crystal & system & method & remark & C_Q (e²qQ/h) of ⁶⁷Zn [MHz] \\
\hline
InGaZnO$_4$ (amorphous) & Zn atom (bonded to 4 O; 3.65 Å from the defect) at an O vacancy (charge +2; the missing O was bonded to 1 In, 1 Ga and 1 Zn; nearest metals Zn at 2.3 Å, In at 2.6 Å, Ga at 2.7 Å, Zn at 3.2 Å and In at 3.4 Å) & LAK on r2SCAN geometries & such values missed their lab check; a learned potential made the glass & 16.2 \\